At the SevenNet-0 (machine-learned potential) level, a Ga_Cr× center in GaFeCr₂N (space group P4/mmm, no. 123) (30-atom supercell, referenced to the pure elements) shows a defect formation energy of 0.8 eV.

According to HSE06, a neutral F vacancy in Ca3SnF2 (space group Cmcm) (24-atom cell, from the pure elements) (remark: doubtful: it includes the strain energy of another functional's geometry) has a defect formation energy of 6.5 eV.

According to PBEsol, a Mo_Pt× center in PtCr₄Mo (space group F4̄3m, no. 216) (24-atom supercell, referenced to the pure elements) has a defect formation energy of 0.6 eV.

According to PBEsol, a V_Ba× center (next to 1 Ag and 2 Rh) in AgRh₃Ba₈ (space group R3̄m, no. 166) (24-atom supercell, referenced to the pure elements) has a defect formation energy of 1.3 eV.

According to PBEsol, a Zr_In× center in In₂Zr₈C₃N₃ (space group P3̄m1, no. 164) (48-atom supercell, referenced to the pure elements) has a defect formation energy of 1.5 eV.

According to vdW-DF2, a V_O× center in CuNpPO (space group P4/nmm, no. 129) (32-atom supercell, referenced to the pure elements) (remark: doubtful: it includes the strain energy of another functional's geometry) has a defect formation energy of 4.7 eV.

According to HSE06, a V_Ti× center (14-fold site) in ordered TiNiCuIn₀.₅Al₀.₅ (space group P4̄m2, no. 115) (32-atom supercell, referenced to the pure elements) (remark: doubtful: it includes the strain energy of another functional's geometry) has a defect formation energy of 2.2 eV.

At the LDA level, a Ge_Co× center (6-fold site) in Co₇Ti₄Ge₃Si₃ (space group R3m, no. 160) (34-atom supercell, referenced to the pure elements) (remark: doubtful: it includes the strain energy of another functional's geometry) shows a defect formation energy of 4.0 eV.

At the SOGGA11 level, a V_In× center in InNiCoSb (space group Pmma, no. 51) (32-atom supercell, referenced to the pure elements) (remark: doubtful: it includes the strain energy of another functional's geometry) shows a defect formation energy of 2.0 eV.

According to MS-B86bl, a Xeᵢ× center in Sn₃GaCu₄Sr₂ (space group P4̄m2, no. 115) (30-atom supercell, referenced to the pure elements) (remark: doubtful: it includes the strain energy of another functional's geometry) has a defect formation energy of 5.8 eV.

At the PET-OMat-S (machine-learned potential) level, a V_Hf× center in ordered HfTa₀.₅Nb₀.₅C₂ (space group I4/mmm, no. 139) (32-atom supercell, referenced to the pure elements) shows a defect formation energy of 6.5 eV.

According to r2SCAN, a neutral Zn vacancy (8-fold site) in Y4Zn3In (space group R-3m) (32-atom cell, from the pure elements) has a defect formation energy of 1.6 eV.

At the PET-OMat-S (machine-learned potential) level, a neutral K-on-In antisite in K2NaInAs2 (space group C2/c) (24-atom cell, from the pure elements) shows a defect formation energy of 1.9 eV.

At the r2SCAN level, a V_Ba× center in HgBaKSb (space group F4̄3m, no. 216) (32-atom supercell, referenced to the pure elements) shows a defect formation energy of 3.6 eV.

According to mBEEF, a V_Ba× center (site 1 of 2) in InBa₃Sb₂O₉ (space group P3̄m1, no. 164) (45-atom supercell, referenced to the pure elements) (remark: doubtful: it includes the strain energy of another functional's geometry) has a defect formation energy of 5.0 eV.

At the LDA level, a neutral O interstitial in Rb4IrO4 (space group C2/m) (36-atom cell, from the pure elements) (remark: doubtful: it includes the strain energy of another functional's geometry) shows a defect formation energy of -1.2 eV.